Computed values

According to rev-vdW-DF2, titanium incorporated on the tungsten sublattice (Ti_W) in hexagonal WO3 in P6/mmm (16.7% Ti) (remark: doubtful) has a total spin magnetic moment of the cell of 0.115 Bohr magnetons and a maximum spin magnetic moment on a single atom of 0.017 Bohr magnetons.

According to MVS, a neutral bromine vacancy (V_Br) (next to 1 Sc) in KNa2ScBr6 in R3 (40-atom cell) has a total spin magnetic moment of the cell of 1 Bohr magnetons and a maximum spin magnetic moment on a single atom of 0.338 Bohr magnetons.

At the r2SCAN+rVV10 level, Nb substituting for Zr in Tl2ZrBr6 in R-3 (1 in 4) shows a total spin magnetic moment of the cell of 1 Bohr magnetons and a maximum spin magnetic moment on a single atom of 0.788 Bohr magnetons.

According to HISS, a neutral barium vacancy (V_Ba) (site 2 of 2) in Ba3ZrCr2O9 in P-3m1 (30-atom cell) has a total spin magnetic moment of the cell of 6 Bohr magnetons and a maximum spin magnetic moment on a single atom of 1.837 Bohr magnetons.

According to r2SCAN meta-GGA, arsenic incorporated on the sulfur sublattice (As_S) in KAuCdS2 in P2/c (1 in 12) has a total spin magnetic moment of the cell of 1 Bohr magnetons and a maximum spin magnetic moment on a single atom of 0.306 Bohr magnetons.

At the GGA-PBEsol level, Cr substituting for Co in Sr2CoTeO6 in P21/c (1 in 4) shows a total spin magnetic moment of the cell of 11.07 Bohr magnetons and a maximum spin magnetic moment on a single atom of 2.472 Bohr magnetons.

At the r2SCAN meta-GGA level, V substituting for Hg (site 5 of 7) in Hg7Se2Te5 in P1 (1 in 14) (remark: doubtful: the moment doesn't fit the electron count, so bands are partly filled on this k-mesh) shows a total spin magnetic moment of the cell of 2.889 Bohr magnetons and a maximum spin magnetic moment on a single atom of 2.418 Bohr magnetons.

According to r2SCAN+D3(BJ)-ATM, Mg substituting for Bi in Ca2Bi2Se5 in P-3m1 (1 in 8) (remark: doubtful) has a total spin magnetic moment of the cell of 0.000 Bohr magnetons and a maximum spin magnetic moment on a single atom of 0.000 Bohr magnetons.

At the vdW-DF-cx level, hydrogen incorporated on the oxygen sublattice (H_O) (site 3 of 3) in Lu2Si2O7 in C2/m (1 in 28) shows a total spin magnetic moment of the cell of 1 Bohr magnetons and a maximum spin magnetic moment on a single atom of 0.334 Bohr magnetons.

At the r2SCAN meta-GGA level, neutral interstitial hydrogen (H_i) in YTl2GaI6 in R3 (30-atom cell) shows a total spin magnetic moment of the cell of 1 Bohr magnetons and a maximum spin magnetic moment on a single atom of 0.306 Bohr magnetons.

According to GGA-PBEsol, neutral antisite germanium on the sulfur sublattice (Ge_S) (next to 1 Cr, 1 Cu and 2 Ge) in CuCrGeS4 in C2/m (28-atom cell) (remark: doubtful: it relaxed to a cell whose proportions differ from the given one's by over 8%) has a total spin magnetic moment of the cell of 1.331 Bohr magnetons and a maximum spin magnetic moment on a single atom of 2.459 Bohr magnetons.

At the GGA-PBEsol level, molybdenum incorporated on the magnesium sublattice (Mo_Mg) (site 2 of 3) in wadsleyite (Mg2SiO4) in Imma (1 in 16) shows a total spin magnetic moment of the cell of 2 Bohr magnetons.

According to GGA-PBEsol, Cd substituting for Na (site 1 of 2) in Na2LiIrCl6 in R3 (1 in 8) has a total spin magnetic moment of the cell of 1 Bohr magnetons and a maximum spin magnetic moment on a single atom of 0.253 Bohr magnetons.

According to HSE06 hybrid DFT, the neutral iodine self-interstitial (I_i) in CsCaI3 in R-3c (30-atom cell) has a total spin magnetic moment of the cell of 1 Bohr magnetons.

At the r2SCAN meta-GGA level, a neutral Kr interstitial in H4CoO2Br2 in C2/m (27-atom cell) shows a total spin magnetic moment of the cell of 9 Bohr magnetons and a maximum spin magnetic moment on a single atom of 2.620 Bohr magnetons.

At the DFT-LDA level, a neutral scandium vacancy (V_Sc) (4-fold site) in Sc4GeO8 in C2/m (26-atom cell) shows a total spin magnetic moment of the cell of 1 Bohr magnetons and a maximum spin magnetic moment on a single atom of 0.663 Bohr magnetons.

At the HSE06 hybrid DFT level, zinc incorporated on the aluminum sublattice (Zn_Al) (site 1 of 2) in ordered In1.5Al0.5O3 in R-3 (1 in 4) shows a total spin magnetic moment of the cell of 1 Bohr magnetons and a maximum spin magnetic moment on a single atom of 0.124 Bohr magnetons.

At the GGA-PBEsol level, Al substituting for Si (site 4 of 4) in HfSi2C3 in P3m1 (6.25% Al) (remark: doubtful: the moment doesn't fit the electron count, so bands are partly filled on this k-mesh) shows a total spin magnetic moment of the cell of 0.564 Bohr magnetons and a maximum spin magnetic moment on a single atom of 0.051 Bohr magnetons.

According to r2SCAN meta-GGA, a neutral aluminum vacancy (V_Al) in KAlC2O6 in R-3 (40-atom cell) has a total spin magnetic moment of the cell of 3 Bohr magnetons and a maximum spin magnetic moment on a single atom of 0.219 Bohr magnetons.

According to rev-vdW-DF2, cobalt incorporated on the selenium sublattice (Co_Se) in beta-InSe (6.25% Co) (remark: doubtful) has a total spin magnetic moment of the cell of 1.002 Bohr magnetons and a maximum spin magnetic moment on a single atom of 1.261 Bohr magnetons.

According to GGA-PBEsol, a neutral oxygen vacancy (Vac_O) (site 2 of 4) in Al2V2O7 in C2/c (44-atom cell) has a total spin magnetic moment of the cell of 10 Bohr magnetons and a maximum spin magnetic moment on a single atom of 1.372 Bohr magnetons.

At the r2SCAN meta-GGA level, a neutral oxygen vacancy (V_O) (next to 1 Fe) in ScBiFe2O6 in Amm2 (30-atom cell) (remark: not the ground state) shows a total spin magnetic moment of the cell of 28 Bohr magnetons and a maximum spin magnetic moment on a single atom of 3.821 Bohr magnetons.

According to TM, S substituting for F (site 2 of 3) in K2CrOF5 in Cmcm (10% S) has a total spin magnetic moment of the cell of 2.999 Bohr magnetons and a maximum spin magnetic moment on a single atom of 1.116 Bohr magnetons.

At the r2SCAN meta-GGA level, a neutral oxygen vacancy (Vac_O) (next to 1 Mo) in TiV2MoO10 in P4 (28-atom cell) shows a total spin magnetic moment of the cell of 2 Bohr magnetons.

At the GAM level, yttrium incorporated on the tungsten sublattice (Y_W) in monoclinic wolframite-type CuWO4 (1 in 4) (remark: not the ground state; doubtful: the moment doesn't fit the electron count, so bands are partly filled on this k-mesh) shows a total spin magnetic moment of the cell of 2.055 Bohr magnetons and a maximum spin magnetic moment on a single atom of 0.650 Bohr magnetons.

According to GGA-PBEsol, a neutral In vacancy in HgIn2S4 in I41/amd (28-atom cell) (remark: doubtful: the moment doesn't fit the electron count, so bands are partly filled on this k-mesh) has a total spin magnetic moment of the cell of 0.584 Bohr magnetons and a maximum spin magnetic moment on a single atom of 0.092 Bohr magnetons.

According to r2SCAN+rVV10, cadmium incorporated on the chromium sublattice (Cd_Cr) (site 1 of 4) in KCr3S5 in C2/m (1 in 12) (remark: not the ground state) has a total spin magnetic moment of the cell of 32 Bohr magnetons and a maximum spin magnetic moment on a single atom of 3.101 Bohr magnetons.

According to GAM, cadmium incorporated on the nickel sublattice (Cd_Ni) in wolframite-type NiMoO4 in P2/c (1 in 4) (remark: not the ground state) has a total spin magnetic moment of the cell of 6 Bohr magnetons and a maximum spin magnetic moment on a single atom of 1.520 Bohr magnetons.

According to vdW-DF2, a neutral iodine vacancy (V_I) in H4NI in P4/nmm (48-atom cell) has a total spin magnetic moment of the cell of 0.914 Bohr magnetons and a maximum spin magnetic moment on a single atom of 0.023 Bohr magnetons.

According to r2SCAN+rVV10, N substituting for O (site 6 of 6) in Pb2HfTiO6 in P-1 (1 in 24) has a total spin magnetic moment of the cell of 1 Bohr magnetons and a maximum spin magnetic moment on a single atom of 0.678 Bohr magnetons.

At the GGA-PBEsol level, yttrium incorporated on the calcium sublattice (Y_Ca) in γ-CaSO4 in P6_422 (1 in 6) shows a total spin magnetic moment of the cell of 0.938 Bohr magnetons and a maximum spin magnetic moment on a single atom of 0.293 Bohr magnetons.

At the r2SCAN+rVV10 level, neutral antisite molybdenum on the tellurium sublattice (Mo_Te) (site 1 of 3) in Mo4SSe4Te3 in Cm (24-atom cell) shows a total spin magnetic moment of the cell of 2 Bohr magnetons and a maximum spin magnetic moment on a single atom of 1.402 Bohr magnetons.